First-principles data

a-SiO2 (4.1 OH/nm²), Mo(CO)6 adsorbed on a full inhibitor layer of butyltrihydroxysilane (bound by Si(nBu)(OH)3 + H* → SiC4H11O2* + H2O; 2.8 per nm²), 1.45 nm² of surface per supercell
functional: transition-state theory on optB88-vdW//r2SCAN+rVV10
remark: not checked against measurements; one patch of a glass that a learned potential made; the slab has a lower form; with estimated vibrations
Arrhenius Ea for molecular desorption at 250 °C: 0.80 eV
log10 of the molecular desorption rate constant in s⁻¹ at 150 °C: 6.8
log10 of the molecular desorption rate constant in s⁻¹ at 250 °C: 8.7
log10 of the molecular desorption rate constant in s⁻¹ at 350 °C: 9.9

bare W(110) slab, tetraisopropoxohafnium adsorbed on a full inhibitor layer of aniline (bound by aniline → C6H6N* + ½ H2; 2.0 per nm²), less one molecule per cell,, 1.48 nm² of surface per supercell
functional: transition-state theory on rev-vdW-DF2//r2SCAN+rVV10
remark: not checked against measurements; with estimated vibrations
Arrhenius Ea for molecular desorption at 250 °C: 2.82 eV
log10 of the molecular desorption rate constant in s⁻¹ at 150 °C: -11.0
log10 of the molecular desorption rate constant in s⁻¹ at 250 °C: -4.5
log10 of the molecular desorption rate constant in s⁻¹ at 350 °C: -0.2

bare Ru(0001) slab, bis(dimethylamino)dimethylsilane adsorbed, 1.01 nm² of surface per supercell
functional: transition-state theory on r2SCAN+rVV10
Arrhenius Ea for molecular desorption at 250 °C: 2.03 eV
log10 of the attempt frequency for molecular desorption in s⁻¹ at 250 °C: 20.5
log10 of the molecular desorption rate constant in s⁻¹ at 150 °C: -3.6
log10 of the molecular desorption rate constant in s⁻¹ at 250 °C: 1.0
log10 of the molecular desorption rate constant in s⁻¹ at 350 °C: 4.1
log10 of the molecular desorption rate constant in s⁻¹ at 450 °C: 6.4

amorphous Si3N4 surface with 4.3 NH2 nm⁻² and 4.3 NH nm⁻², ethanol adsorbed, 1.16 nm² of surface per supercell
functional: transition-state theory on optB88-vdW//r2SCAN+rVV10
remark: not checked against measurements; one patch of a glass that a learned potential made; the slab has a lower form
Arrhenius Ea for molecular desorption at 250 °C: 0.80 eV
log10 of the molecular desorption rate constant in s⁻¹ at 150 °C: 7.1
log10 of the molecular desorption rate constant in s⁻¹ at 250 °C: 8.9
log10 of the molecular desorption rate constant in s⁻¹ at 350 °C: 10.1
log10 of the molecular desorption rate constant in s⁻¹ at 450 °C: 11.0